mBEEF predicts that the ordered In0.4Al0.6P0.8Sb0.2(010) surface [Cm, no. 8] (8.2 Å film) (remark: doubtful: it includes the strain energy of another functional's geometry) has a γ_surf of 0.69 J/m².
PBEsol predicts that ScPt2Zn [P6_3/mmc, no. 194] has a compression modulus of 162 GPa.
MS-B86bl predicts that the Pd(Fe)^{0} defect in Fe12PtPd3 [Im-3m, no. 229] (32-atom cell) has a DOS within ~0.4 eV of EF of 0.887 states/eV per atom, a spin polarisation in the vicinity of the Fermi level of -65.43 %, a net spin magnetisation per cell of 67.7 μ_B and a largest on-site spin moment of 2.861 μ_B.
r²SCAN predicts that ZnGa2S2TeSe [P1] has a calculated Eg of 2.00 eV.
DD-RSH-CAM gives the V(O)^{0} defect (site 2 of 4) in calcium metaborate (CaB2O4) [P1, no. 1] (28-atom cell) a calculated largest energy gap near the Fermi level of 7.269 eV and a calculated energy gap between occupied and unoccupied states of 7.269 eV.
r2SCAN+rVV10 gives the V(Y)^{0} defect (site 3 of 3) in Y5S7 [C2/m, no. 12] (36-atom cell, S-rich) an energy of formation of -2.01 eV.
r²SCAN predicts that the TiNb5Mo6(001) surface [Immm, no. 71] (13.5 Å film) has a γ_surf of 2.66 J/m².
PBEsol predicts that ordered InTe0.25S0.75 [Fmm2, no. 42] has a calculated Eg of 0.00 eV.